[HSE06, on the structure from r2SCAN] alpha-CaAlF5 in C2/c: ε∞ (HSE06) = 1.91
[r²SCAN] BaSr₂ in Immm: V/N = 60.0 A^3/atom
[r²SCAN] ScB2C in R-3m: E_form = -0.50 eV/atom
[r2SCAN+rVV10] AsIn₃Se₃ in Cmc2₁: V/N = 28.5 A^3/atom
[r2SCAN+D4] BNbO₄ in I4₁/amd: wavenumber of the softest optical phonon = 147 1/cm, max. Gamma-point phonon frequency (incl. LO/TO splitting) = 1149 1/cm, total hyperbolic bandwidth = 420 1/cm, lowest polar phonon frequency = 313 1/cm
[r²SCAN] rutile-type ZrO2 in P42/mnm: electron density-of-states effective mass = 3.08 m_0, electron effective mass in the lightest direction = 0.91 m_0, effective electron mass mn* in the direction of largest mass = 1.05 m_0, vertical energy gap from the conduction band edge to the next band up = 0.19 eV, m*_DOS,h = 1.95 m_0, lowest hole effective mass in any crystal direction = 1.89 m_0
[r2SCAN+rVV10] ZnMoO4 in P2/c: lowest optical phonon frequency at Γ = 97 1/cm, max. Gamma-point phonon frequency (incl. LO/TO splitting) = 903 1/cm, mean polar phonon frequency = 201 1/cm
[r2SCAN+rVV10] NbNiTl in F4̄3m: E_form = 0.08 eV/atom
[derived from G0W0 from r2SCAN] ordered In₀.₂₅Ga₀.₂₅Al₀.₅Sb in R3m, start: r²SCAN: calculated G0W0 bandgap mismatch relative to a target of 0.95 eV = 0.10 eV
[r²SCAN] CsF₃ in Pa3̄: E_form = -1.55 eV/atom
[LDA] SiTi₃ in Pm3̄n: calculated electronic band gap = 0.00 eV
[r²SCAN] ClOTh in P4/nmm: V/N = 18.4 A^3/atom